formula  symmetry  method  result
In2TlMg3La3  P-62m  r2SCAN  states at the Fermi level per eV per atom of its element (La 5d) 0.22; states at the Fermi level per eV per atom of its element (La 4f) 0.024; states at the Fermi level per eV per atom of its element (Tl 6s) 0.001; states at the Fermi level per eV per atom of its element (Tl 6p) 0.077; states at the Fermi level per eV per atom of its element (In 5s) 0.001; states at the Fermi level per eV per atom of its element (In 5p) 0.12
Nb2B3  Cmcm  r2SCAN  states at the Fermi level per eV per atom of its element (Nb 4d) 0.54; states at the Fermi level per eV per atom of its element (B 2p) 0.072
Cu2PdMgSc4  R-3m  r2SCAN  states at the Fermi level per eV per atom of its element (Sc 3d) 0.93; states at the Fermi level per eV per atom of its element (Pd 4d) 0.14; states at the Fermi level per eV per atom of its element (Cu 3d) 0.10
Al4AgLaGe2  R-3m  r2SCAN  states at the Fermi level per eV per atom of its element (La 5d) 0.54; states at the Fermi level per eV per atom of its element (La 4f) 0.064; states at the Fermi level per eV per atom of its element (Ag 4d) 0.020; states at the Fermi level per eV per atom of its element (Al 3p) 0.11; states at the Fermi level per eV per atom of its element (Ge 4s) 0.011; states at the Fermi level per eV per atom of its element (Ge 4p) 0.13
Cu2Au4Zn3  C2/m  r2SCAN  states at the Fermi level per eV per atom of its element (Cu 3d) 0.079; states at the Fermi level per eV per atom of its element (Au 5d) 0.071; states at the Fermi level per eV per atom of its element (Zn 3d) 0.006
IrPdO4  I41md  r2SCAN  states at the Fermi level per eV per atom of its element (Pd 4d) 0.80; states at the Fermi level per eV per atom of its element (Ir 5d) 0.82; states at the Fermi level per eV per atom of its element (O 2p) 0.28
Rh5Sc  Cmmm  r2SCAN  states at the Fermi level per eV per atom of its element (Sc 3d) 0.29; states at the Fermi level per eV per atom of its element (Rh 4d) 1.18
MnLaSrO4  Cmcm  r²SCAN+U  states at the Fermi level per eV per atom of its element (Sr 4d) 0.012; states at the Fermi level per eV per atom of its element (La 5d) 0.015; states at the Fermi level per eV per atom of its element (La 4f) 0.007; states at the Fermi level per eV per atom of its element (Mn 3d) 0.42; states at the Fermi level per eV per atom of its element (O 2p) 0.12
Hf4Ni3Al16  P4/mmm  r2SCAN  states at the Fermi level per eV per atom of its element (Hf 5d) 0.74; states at the Fermi level per eV per atom of its element (Ni 3d) 0.34; states at the Fermi level per eV per atom of its element (Al 3p) 0.19
Y4SbSe2  Cmcm  r²SCAN+rVV10  states at the Fermi level per eV per atom of its element (Y 4d) 0.81; states at the Fermi level per eV per atom of its element (Sb 5s) 0.012; states at the Fermi level per eV per atom of its element (Sb 5p) 0.052; states at the Fermi level per eV per atom of its element (Se 4p) 0.060
Ga2Ni2Ca  P4/nmm  r2SCAN  states at the Fermi level per eV per atom of its element (Ca 3d) 0.36; states at the Fermi level per eV per atom of its element (Ni 3d) 0.67; states at the Fermi level per eV per atom of its element (Ga 4s) 0.066; states at the Fermi level per eV per atom of its element (Ga 4p) 0.46
AlNi4Sr2Ge3  P-4m2  r2SCAN  states at the Fermi level per eV per atom of its element (Sr 4d) 0.50; states at the Fermi level per eV per atom of its element (Ni 3d) 0.70; states at the Fermi level per eV per atom of its element (Al 3p) 0.56; states at the Fermi level per eV per atom of its element (Ge 4s) 0.038; states at the Fermi level per eV per atom of its element (Ge 4p) 0.53
ErAuPb  F-43m  r2SCAN  states at the Fermi level per eV per atom of its element (Er 5d) 0.076; states at the Fermi level per eV per atom of its element (Au 5d) 0.007; states at the Fermi level per eV per atom of its element (Pb 6s) 0.00; states at the Fermi level per eV per atom of its element (Pb 6p) 0.024
MgAg5S4  Immm  r2SCAN  states at the Fermi level per eV per atom of its element (Ag 4d) 0.19; states at the Fermi level per eV per atom of its element (S 3p) 0.66
Ga2Rh  Pnma  r2SCAN  states at the Fermi level per eV per atom of its element (Rh 4d) 0.23; states at the Fermi level per eV per atom of its element (Ga 4s) 0.026; states at the Fermi level per eV per atom of its element (Ga 4p) 0.12
CeNi2Ge2  I4/mmm  r2SCAN  states at the Fermi level per eV per atom of its element (Ce 5d) 0.73; states at the Fermi level per eV per atom of its element (Ce 4f) 1.52; states at the Fermi level per eV per atom of its element (Ni 3d) 0.86; states at the Fermi level per eV per atom of its element (Ge 4s) 0.037; states at the Fermi level per eV per atom of its element (Ge 4p) 0.35